DFT results

r2SCAN gives a neutral Te vacancy (VTe) (site 7 of 10) in triclinic Nb₃Te₅ (P1, #1) (32-atom cell) an average outward breathing displacement of the defect's nearest neighbours of -0.035 Å and a maximum host-atom displacement of 0.149 Å.
SevenNet-0 (machine-learned potential) gives the (110) facet of tetragonal Al₃AuRu₂ (P4/mmm, #123) (4.3 Å film) a specific surface energy of 1.5 J m-2.
PBEsol predicts that Hf substituting for Co in Heusler TiCo2Al (Fm-3m) (1 in 16) has a substitutional energy of 3.0 eV.
r2SCAN predicts that GaAl5As3Sb3 (Pm) has an a of 7.259 Å, a unit-cell edge length b of 4.190 Å and a c lattice constant of 10.24 Å.
r2SCAN gives a neutral Au self-interstitial (Auᵢ) in tetragonal AuBa₂Ga₄Pt₃ (P4̄m2, #115) (30-atom cell) a maximum host-atom displacement of 0.843 Å.
PBEsol+DMFT gives the (010) facet of orthorhombic CoFe₃Mn (Imm2, #44) (5.2 Å film) a maximum long-time d-shell magnetic moment in the paramagnetic phase of 3.354 μ_B and a maximum equal-time d-shell moment of 3.554 μ_B.
SevenNet-0 (machine-learned potential) predicts that a neutral Ag self-interstitial (Agᵢ) in rhombohedral Ag₃S₃SeV (R3m, #160) (32-atom cell, from the pure elements) has an energy of formation of 0.5 eV.
PBEsol predicts that the (101) facet of tetragonal Fe₅Pd₄Pt (P4/mmm, #123) (10.6 Å film) has a specific surface energy of 2.3 J m-2.
HSE06 gives a neutral Ir vacancy (10-fold site) in TiIrGe (P-62c) (36-atom cell, from the pure elements) (remark: doubtful: it includes the strain energy of another functional's geometry) an energy of formation of 3.2 eV.
LDA gives a Pb-for-In substitution (PbIn) (11-fold site) in hexagonal Au₄BaIn₆ (P6̄m2, #187) (1 in 18) (remark: doubtful) a near-Fermi-level density of states (DOS, window half-width ≈ 0.4 eV) of 0.394 states/eV per atom.
LDA gives a (001) film of N₃Sc₂Zr (about 10 Å thick ({110} on the underlying cubic axes)) a near-Fermi-level density of states (DOS, window half-width ≈ 0.2 eV) of 0.269 states/eV per atom.
PBEsol predicts that tetragonal GdGe₂Pt₂ (P4/nmm, #129) has an average volume per atom of 18 Å³/atom.
r2SCAN+SOC predicts that monoclinic MoN₄Sc₃ (P2/c, #13) has a near-Fermi-level density of states (DOS, window half-width ≈ 0.4 eV) of 0.185 states/eV per atom.
r2SCAN+rVV10 gives the (101̄1) facet of rhombohedral Cu₂MgZn₄ (R3̄m, #166) (10.8 Å film) (remark: doubtful: the cells may differ in a second way, such as a distortion that only some of them made, so their differences needn't come from the stated change) a near-Fermi-level density of states (DOS, window half-width ≈ 0.2 eV) of 0.283 states/eV per atom.
SevenNet-0 (machine-learned potential) gives a neutral Kr interstitial in Bi2InSe4I (C2/m) (24-atom cell, from the pure elements) an energy of formation of 2.4 eV.
HISS predicts that the (001) surface of La2HfZrPt2 (Ibam) (7.0 Å film) has a calculated E_gap of 0.0 eV.
r2SCAN+SOC gives the (110) surface of NbCu2Zn3 (P4/mmm) (4.0 Å film) (remark: doubtful: it includes the strain energy of another functional's geometry) a specific surface energy of 1.6 J m-2.
r2SCAN gives the (112̄0) facet of rhombohedral Cl₆Li₂RbY (R3̄, #148) (13.0 Å film) a specific surface energy of 0.2 J m-2.
HSE06 predicts that tetragonal CdPbSe₄Zn₂ (I4̄, #82) has an a of 6.181 Å, a c lattice constant of 11.79 Å, a crystallographic density Dx of 5.651 g/cm³, a mean nearest-neighbour distance of 2.564 Å and a minimum interatomic distance of 2.479 Å.
SCAN+rVV10 predicts that CdHgZnSe3 (Cm) has a calculated direct band gap of 0.377 eV.
r2SCAN predicts that the (110) facet of cubic FeGaIrTi (F4̄3m, #216) (4.2 Å film) (remark: doubtful) has a calculated E_gap of 0.0 eV.
HSE06 predicts that the (010) surface of Mg5Rh6Sn (Cmmm) (6.6 Å film) (remark: doubtful) has a near-Fermi-level density of states (DOS, window half-width ≈ 0.2 eV) of 0.396 states/eV per atom.
PBEsol+D3(BJ) gives the (110) facet of tetragonal C₂CuNa (P4/mmm, #123) (10.5 Å film) (remark: doubtful: it includes the strain energy of another functional's geometry) a specific surface energy of 0.4 J m-2.
MACE-MPA-0 (machine-learned potential) gives orthorhombic B₂Cr₂Ni (Immm, #71) an average volume per atom of 9 Å³/atom.